Simulation summary

1. wolframite-type ScTaO4: DFT-HSE06 E_f -3.35 eV per atom
2. Ag2Cu5 (R-3m): vdW-DF-cx (remark: doubtful: it includes the strain energy of another functional's geometry) E_f 0.11 eV per atom
3. Sn3S4Se2 (No. 146): DFT (LDA) (remark: doubtful: it includes the strain energy of another functional's geometry) E_f -0.43 eV per atom
4. double perovskite La2FeCoO6 (No. 148): DFT-HSE06 (remark: doubtful: it includes the strain energy of another functional's geometry) E_f -2.66 eV per atom
5. In4TiVF2Cl8 (I4/mmm): DFT-PBEsol E_f -1.43 eV per atom
6. CaYAuSn (No. 216): mBEEF (remark: doubtful: it includes the strain energy of another functional's geometry) E_f -0.85 eV per atom
7. BaTeSe2 (C2/c): DFT-HSE06 (remark: doubtful: it includes the strain energy of another functional's geometry) E_f -1.12 eV per atom
8. RbK4CuSb2 (No. 166): SevenNet-l3i5 (machine-learned potential) E_f -0.38 eV per atom